| crystal | case | theory | remark | result |
|---|---|---|---|---|
| a-In–Ga–Zn–O with cation ratio In:Ga:Zn = 2:1:2 | O atom (neighbours Ga at 1.83 Å (which has 3 O), In at 2.22 Å (5 O), In at 2.37 Å (6 O), In at 2.46 Å (6 O); 3.32 Å from the defect) at an O vacancy (charge +1; the missing O was bonded to 1 In and 2 Ga; nearest metals Ga at 1.7 Å, Ga at 1.9 Å, In at 2.6 Å, Ga at 3.1 Å and Zn at 3.4 Å) | r²SCAN | a learned potential made the glass; this form is never the stable one in HSE06 | s-projected atomic spin population (PAW sphere) 0.005 electrons; atomic p spin population (PAW sphere) 0.063 electrons |
| a-In-Ga-O (cation ratio In:Ga = 1:2) | Ga atom (neighbours O at 1.81, 1.83, 1.89 and 1.89 Å; nearest metal Ga at 2.99 Å; 4.85 Å from the defect) at an O vacancy holding one H (charge 0; as H on metal; the missing O was bonded to 2 Ga; nearest metals Ga at 1.6 Å, Ga at 1.9 Å, Ga at 2.6 Å, In at 3.2 Å and Ga at 3.5 Å) | r²SCAN | a learned potential made the glass; it may ionize in a larger cell; this form is never the stable one in HSE06 | s-projected atomic spin population (PAW sphere) 0.004 electrons; atomic p spin population (PAW sphere) 0.003 electrons; on-site d spin population (PAW sphere) 0.001 electrons |